Calculated properties

Formula; Symmetry; Case; Functional; Remark; Result
bare Co(0001); -; "band of the Co-S stretch of S bonded to C and three Co (mixed with the motion of the slab's own bonds; the lower in wavenumber of 2 such; one mode per cell) at the reacting site after the step EtSH → SEt* + H* (EtSH dissociates at a bond to H), 0.8 nm² cell"; rev-vdW-DF2; "not checked against measurements; the product may have lower forms"; IR intensity per cell with the field normal to the surface 0.0 km/mol
C vacancy near the Al2O3/4H-SiC(0001) interface; -; site bound to 4 Si in 4H-SiC, 1.4 Å from interface 1, where its (0001) silicon face meets Al2O3; r2SCAN; "one site in one model; the defect moves or rebonds away from this site; the same calculation in HSE06 missed its lab check"; E(+2/0) − E_V in terms of the 4H-SiC valence band edge 1.50 eV
ruthenium interstitial in amorphous AlN; -; averaged over the lowest-energy site in each cell; PBEsol on r2SCAN geometries; "not checked against measurements; a learned potential made the glass"; (+1/+2) double donor level above the valence band 0.43 eV
otherwise clean GaAs(110) surface; -; reaction H* + H* → H2(g) (recombinative desorption) at two bonded surface atoms (Al-H and As-H), 1.35 nm² slab cell; r2SCAN+rVV10; -; "zero-point vibrational energy correction to the barrier height -0.07 eV; ZPE correction to the reaction energy, with separated products as the final state -0.11 eV"
decomposition of HCOOH* to COOH* + H* over Ru(10-15) in the presence of coadsorbed cyclopentadienyl (Cp) at 1.8 nm⁻²; -; simulation cell of 1.69 nm² in the surface plane; harmonic transition-state theory on optB88-vdW//rev-vdW-DF2; "the same calculation in rev-vdW-DF2 missed its lab check on clean surfaces' barriers; any barrier to entering the layer is left out; no saddle, as the path falls straight to the products"; log10 of the reactive sticking coefficient at 300 °C, neglecting site blocking by the layer 0.0
one B atom on free-standing monolayer 1H-WS2 with two S vacancies, one in each face and as close as they can be; -; at the transition state for passing through; rev-vdW-DF2 on r2SCAN+rVV10 geometries; bonds of the sheet break open; total magnetization 1 μ_B
AlN(10-10), with one NH2 on each top Al and one H on each top N; -; "C atom (in C2H8AlN2; bonded to 2 H, C and Al) of the adsorbed product of the step N-AlEt2* + N2H4 → N-AlEt(NHNH2)* + C2H6 (earlier: AlEt3 monomer binds at N-H and loses Et as C2H6), coverage 1.08 per nm²"; PBEsol ΔSCF on r2SCAN+rVV10 geometries; "its lab check passed, but had no case like this; the product may have lower forms"; C 1s core ionization energy (relative to the vacuum level of the surface with no adsorbate, calibrated using one experimental peak) 287.89 eV
protolysis reaction HfCl4(g) + CH3C(O)OH(g) → Hf(CH3C(O)O)Cl3(g) + HCl(g); -; -; transition-state theory with Eckart tunneling on ωB97M-V//ωB97X-D3(BJ); "this method missed its lab check on rates; overstated, as the saddle lies below the reactants"; "base-10 logarithm of the limiting high-pressure rate constant k_∞ in cm³ molecule⁻¹ s⁻¹ at 100 °C -13.3; base-10 logarithm of the limiting high-pressure rate constant k_∞ in cm³ molecule⁻¹ s⁻¹ at 200 °C -13.6; base-10 logarithm of the limiting high-pressure rate constant k_∞ in cm³ molecule⁻¹ s⁻¹ at 300 °C -13.7; base-10 logarithm of the limiting high-pressure rate constant k_∞ in cm³ molecule⁻¹ s⁻¹ at 400 °C -13.7"
adsorbed Si3H8 splitting into adsorbed SiH3SiH2 and adsorbed SiH3 on the Si-terminated (10-12) facet of TaSi2, precovered with 3.9 N(CH3)2 nm⁻²; -; simulation cell of 1.53 nm² in the surface plane; RPBE//rev-vdW-DF2; "the surface itself rearranges; the layer rearranges into a higher form than its reference, and a lower one may exist; only an estimate, as no saddle converged; it binds differently on the clean surface; the clean surface's value is doubtful"; ΔΔE_TS (covered − clean, each vs. gas phase) 2.51 eV
gaseous WCl5(NCMe); -; name: (acetonitrile)pentachlorotungsten; binary-encounter-Bethe (BEB) theory on G0W0 levels//ωB97X-D3(BJ); not checked against measurements; "electron-impact total ionization cross section (TICS) at 70 eV 29.9 Å²; electron-impact total ionization cross section (TICS) at 100 eV 28.6 Å²; electron-impact total ionization cross section (TICS) at 200 eV 22.1 Å²; electron-impact total ionization cross section (TICS) at 500 eV 12.7 Å²; electron-impact total ionization cross section (TICS) at 1000 eV 7.66 Å²"
abstraction reaction Si(CH3)4 + H → Si(CH2)(CH3)3 + H2 in the gas phase; -; -; ωB97M-V//ωB97X-D3(BJ); -; "κ_Eckart (highest TS, 100 °C) 4.2; κ_Eckart (highest TS, 200 °C) 2.4; κ_Eckart (highest TS, 300 °C) 1.8; κ_Eckart (highest TS, 400 °C) 1.5"
O interstitial in amorphous In-Ga-Zn-O (In:Ga:Zn = 2:1:2); -; at a site where it rests at charge 0 as a peroxide ion, with O bonded to Zn at 1.99 Å, Zn at 2.05 Å, and O bonded to Ga at 2.10 Å, In at 2.24 Å, Zn at 2.25 Å; HSE06 (relaxed in HSE06); "a learned potential made the glass; not checked against measurements, and a related check on crystals missed; one site in one model"; "(-2/-1) double acceptor level below the conduction band 1.32 eV; (-2/0) transition level above the valence band 1.39 eV; (-2/-1) double acceptor level above the valence band 0.95 eV"
added fluorine atom in amorphous W64B20N16; -; avg. over cells, w/o ZPE; r2SCAN; "not checked against measurements; a site's energy may be too low, if the glass itself settled; a most stable site has a host atom moved to another place, and a lower one may have been missed; one hop may have a higher saddle; a cell of the glass isn't fully settled; the settled glass's own saddles weren't calculated, which makes the barrier unsure; an unconverged hop may be higher; leaves out a cell with no converged saddle; for H in metallic glasses such barriers are mostly above the measured ones; a learned potential made the glass"; diffusion activation energy E_D 3.36 eV
gas-phase dissociative ionization e⁻ + MgCp(OtBu) → MgCp⁺ + OtBu + 2 e⁻; -; -; r2SCAN-D4//ωB97X-D3(BJ); not checked against measurements; thermochemical reaction threshold ΔE(0 K) 10.54 eV
surface reaction CH3OH_ads → CH2OH_ads + H_ads on Mo(110) with 8.9 × 10¹⁴ cm⁻² of preadsorbed Cl; -; simulation cell of 1.12 nm² in the surface plane; harmonic transition-state theory on r2SCAN+rVV10//rev-vdW-DF2; "the same calculation in rev-vdW-DF2 missed its lab check on clean surfaces' barriers; the layer rearranges into a higher form than its reference, and a lower one may exist"; "log10 of the rate constant of the forward reaction in s⁻¹ at 200 °C -3.4; log10 of the rate constant of the forward reaction in s⁻¹ at 300 °C -1.0; log10 of the rate constant of the forward reaction in s⁻¹ at 400 °C 0.7; 300 °C reverse rate constant per site at unit coverages, log10(k/s⁻¹) 9.5; log10 of the reactive sticking coefficient at 300 °C, neglecting site blocking by the layer -13.6"
CoCl2 surface with (10-14) orientation; -; ligand transfer Cl* + Al(CH3)3 → CH3* + AlCl(CH3)2, which hands CH3 to a top Co atom (originally bonded to 5 Cl), lateral cell area of 1.49 nm²; rev-vdW-DF2//r2SCAN+rVV10; "r2SCAN+rVV10 missed its lab check on barriers; a higher saddle may lie on the way; a lower path may exist; its electronic state is in doubt"; reverse barrier from the adsorbed products 0.91 eV
hafnium zirconate; Pc; C–F complex (CO–FO), polar orthorhombic phase, Hf and Zr in alternate (001) planes, charge 0, spin 1/2, on the O site with 1 Hf and 2 Zr at a mean 2.11 Å and the O site with 2 Hf and 2 Zr at a mean 2.19 Å, about C1 symmetry, nucleus: O with 2 Zr at 2.13 to 2.25 Å and 2 Hf at 2.15 to 2.25 Å, 2.55 Å from the atom with the most spin; HSE06; this charge is never the stable one; spin-up minus spin-down p occupation in the atom's PAW sphere 0.044 electrons
Ge(100)-(2×1):H with one H bonded to each Ge of every dimer; -; band of the antisymmetric deformation of CH3 bonded to C (2 modes per cell) at the reacting site after the step Ge-H* + Hf(NEtMe)4 → Ge-NEtMe* + HfH(NEtMe)3, lateral cell size 1.3 nm²; r2SCAN+rVV10; the product may have lower forms; "harmonic freq. (intensity-weighted avg.) 1487 cm-1; harmonic frequency of the deuterated isotopologue (D replacing H) 1082 cm-1"
Al(C2H5)I* → Al(C2H5)* + I* on the Al-terminated D0₂₃ ZrAl3(110) surface; -; -; harmonic transition-state theory on rev-vdW-DF2; "this method missed its lab check on barriers; no saddle was found on the path"; 300 °C reverse rate constant per site at unit coverages, log10(k/s⁻¹) 11.9
the gas-phase dissociative ionization e⁻ + GaH2(hmds) → GaH(hmds)⁺ + H + 2 e⁻; -; hmds: bis(trimethylsilyl)amido; r2SCAN-D4//ωB97X-D3(BJ); not checked against measurements; thermochemical reaction threshold ΔE(0 K) 9.14 eV
gaseous BCl2(NHtBu); -; name: (tert-butylamino)dichloroborane; binary-encounter-Bethe (BEB) theory on G0W0 levels//ωB97X-D3(BJ); not checked against measurements; "k_ion (Maxwellian electrons, k_BT = 2 eV) 3.5e-16 m³/s; k_ion (Maxwellian electrons, k_BT = 3 eV) 3.5e-15 m³/s; k_ion (Maxwellian electrons, k_BT = 5 eV) 2.6e-14 m³/s; k_ion (Maxwellian electrons, k_BT = 10 eV) 1.5e-13 m³/s"
InAlP2 (P-4m2) doped with carbon to 6.8×10²⁰ cm⁻³ (6.25% of the indium sites); -; ordered alloy host, neutral dopants in a periodic supercell, lattice fixed at undoped r2SCAN values, C_s site, without spin-orbit coupling; TASK on r2SCAN geometries; "not checked against measurements; another form is close in energy, and other methods may prefer it; one dopant per cell can't show mixed charge states"; ratio of free-carrier concentration in the host bands to dopant concentration 0.00
gaseous SnF(OH)2; -; name: fluorodihydroxotin; G0W0@ωB97X-D3(BJ)//ωB97X-D3(BJ); not checked against measurements; "binding energy of occupied level 1, counted from the highest, with levels of like energy grouped 9.9 eV; binding energy of occupied level 2, counted from the highest, with levels of like energy grouped 11.9 eV; binding energy of occupied level 3, counted from the highest, with levels of like energy grouped 12.3 eV; binding energy of occupied level 4, counted from the highest, with levels of like energy grouped 12.6 eV; binding energy of occupied level 5, counted from the highest, with levels of like energy grouped 13.1 eV; binding energy of occupied level 6, counted from the highest, with levels of like energy grouped 13.7 eV"
(101) face of α-cristobalite (SiO2) bearing 4.9 single silanols (≡Si–OH) per square nanometre; -; "reaction O-SiHCl2* + N2O → O-SiCl2(OH)* + N2 (oxidant's insertion; following O-H* + SiHCl3 → O-SiHCl2* + HCl; the grafted Si is bonded to one O of the surface), periodic cell with a 1.63 nm² cross section"; transition-state theory on HSE06-D3(BJ)//r2SCAN+rVV10; not checked against measurements; "lg(r/s⁻¹) per vacant site for reaction from the gas phase at 100 °C and 1 Torr -22.4; lg(r/s⁻¹) per vacant site for reaction from the gas phase at 200 °C and 1 Torr -17.0; lg(r/s⁻¹) per vacant site for reaction from the gas phase at 300 °C and 1 Torr -13.4; lg(r/s⁻¹) per vacant site for reaction from the gas phase at 400 °C and 1 Torr -10.9; log10 surface reaction rate constant (s⁻¹, from the adsorbed state, 100 °C) -16.1; log10 surface reaction rate constant (s⁻¹, from the adsorbed state, 200 °C) -10.1"